Calculated properties

## CoSi2(111) (bare, Si-Co-Si termination), C atom (bonded to N and 2 C; one of 2 alike) of intact adsorbed benzotriazole, coverage 0.91 per nm²
RPBE ΔSCF on r2SCAN+rVV10 geometries results
remark: its lab check passed, but had no case like this
C 1s binding energy (referenced to the Fermi level, calibrated to one measured line): 285.98 eV